First-principles data

According to HSE06, H_i at the SiO2/Al0.25Ga0.75N interface for both polarities of Al0.25Ga0.75N (amorphous SiO2 on Al0.25Ga0.75N(0001) (metal polarity), interface 1, 1.5 Å into the SiO2, with 1 N bond(s) at charge +1 and 1 Al bond(s) at charge -1) (remark: one site in one model; its depth differs with its charge; this method missed its lab check; includes rebonding) has a mass-weighted displacement ΔQ between the charge states (+1/-1) of 15.3 amu^½ Å.
At the r2SCAN+rVV10 level, the band of the O-C stretch of CH3 bonded to O (one mode per cell) at the reacting site before the step OMe* → H2C=O* + H* (earlier: OMe is adsorbed alone) on bare (110)-oriented Mo (lateral cell size 1.1 nm²) (remark: not checked against measurements) shows an infrared intensity (per cell, field normal to the surface) of 48 km/mol.
At the r2SCAN ΔSCF level, a complex of a vacancy on the molybdenum sublattice and substitutional rhenium on the molybdenum site in molybdenite (molybdenum disulfide) in P63/mmc (2H polytype, at the measured lattice, charge -1, atom: Re with 6 S at 2.36 to 2.39 Å, part of the defect) (remark: such values missed their lab check, which had only other elements; the frozen core may make Re's shifts too large) shows a core-level Re 4f binding-energy shift (relative to Re on Mo's site at charge +1) of -1.42 eV, an initial-state part of the Re 4f shift (relative to Re on Mo's site at charge +1) of -1.36 eV and a final-state (screening) part of the Re 4f shift (relative to Re on Mo's site at charge +1) of -0.06 eV.
According to rev-vdW-DF2, *CH3CCH → *CH2CCH + *H on the Co/Si-terminated CoSi2(110) facet (remark: this method missed its lab check) has an activation barrier from the adsorbed reactant of 1.16 eV and an energy of the transition state relative to the gas-phase reactant of -1.36 eV.
At the rev-vdW-DF2 level, the reaction NiCp(NO)* → Ni(cyclo[CCHCHCHCH])(NO)* + H* on Si-terminated NiSi2(111) precovered with 7.8 H per nm² (simulation cell of 1.15 nm² in the surface plane) (remark: this method missed its lab check on clean surfaces' barriers; the surface itself rearranges; the layer rearranges into a higher form than its reference, and a lower one may exist) shows an energy of the transition state relative to the gas-phase reactant of 0.96 eV.
According to r2SCAN+rVV10, a free-standing (211) film of 5 cation layers cut from antipolar orthorhombic (Pbca) Hf0.5Zr0.5O2 (indexed on a 10.0 × 5.2 × 5.1 Å cell, Hf and Zr in alternate planes, at -1.5% biaxial strain, bare) (remark: not checked against measurements; the k-mesh can miss a band edge) has an ionisation energy (face with the higher vacuum level) of 7.18 eV, an ionisation energy (face with the lower vacuum level) of 7.12 eV, an electron affinity (face with the higher vacuum level) of 3.10 eV, an electron affinity (face with the lower vacuum level) of 3.03 eV and a computed band gap (counting any surface states) of 4.09 eV.
At the RPBE//rev-vdW-DF2 level, the reaction TiI4* + SiCl3* → TiI3* + SiCl3I* on Si-terminated C49-TiSi2(021) (axes a < c < b) (remark: the surface itself rearranges; the barrier may be too low, as DFT didn't follow the whole path) shows an activation barrier from the separately adsorbed reactants of 1.32 eV.
At the r2SCAN level, N substituting for O together with added F near the amorphous SiO2/amorphous InGaZnO4 interface (structural model 2) (depth in a-InGaZnO4 = 3.5 Å, relative to interface 1) (remark: one site in one model; one charge is only metastable; includes a wider rearrangement of the stack; an unsure charge correction; the same calculation in HSE06 missed its lab check) shows a transition level above valence band of amorphous InGaZnO4 (+5/+4) of -1.38 eV.
According to r2SCAN, an O atom (bonded to 1 Ga and 2 Zn; 3.44 Å from the defect) at an O vacancy holding one H (charge -1; as H on metal; the missing O was bonded to 3 Ga; nearest metals Ga at 1.6 Å, Ga at 1.7 Å, Ga at 2.2 Å, Zn at 3.3 Å and Ga at 3.5 Å) in amorphous GaZnO_x (Ga/Zn = 2/1) (remark: such values missed their lab check; a learned potential made the glass; metals trap two of the electrons) has a quadrupole coupling C_Q of ¹⁷O of 5.65 MHz and a field-gradient asymmetry η of 0.62.
At the HSE06 level, substitutional palladium on the germanium site in rutile germanium dioxide in P42/mnm (charge -1, spin 1/2, about C2h symmetry, nucleus: Ge with 6 O at 1.86 to 1.92 Å, 3.43 Å from the atom with the most spin, mean of 2 alike) (remark: rough, as it's sensitive to the k-mesh; the isotropic part lacks core polarization) shows an isotropic ⁷³Ge hyperfine coupling a of -2.23 MHz and an axial ⁷³Ge hyperfine coupling b (A∥ = a + 2b) of -0.12 MHz.
According to r2SCAN ΔSCF, an O atom (bonded to 2 Hf at 2.02 to 2.15 Å and 1 Zr at 2.03 Å; 3.1 Å from the defect's centre; 4.2 Å into the orthorhombic Hf0.5Zr0.5O2 from the electrode's outer plane that the polarization points away from) at Si on Zr's site (3.2 Å into the orthorhombic Hf0.5Zr0.5O2 from the electrode's outer plane that the polarization points away from) in a stack of orthorhombic Hf0.5Zr0.5O2 between TiN(111) electrodes with 5.6 more O per nm² (remark: atoms' shifts narrowly missed their lab check; one small model of the interface; the oxide has a head-to-head domain wall; the oxide's binding energies are probably too high) has a core-level O 1s binding energy (from the Fermi level, calibrated to one measured line) of 531.16 eV.
According to r2SCAN, O in fcc Ir (at the Σ3 (112)[1-10] STGB) (at interstitial sites, 5.52 atoms nm⁻² of solute) has a shortest O-Ir distance of 1.92 Å, a Bader charge of the O solute of -0.88 e and an expansion normal to the boundary, relative to the clean one of 0.41 Å.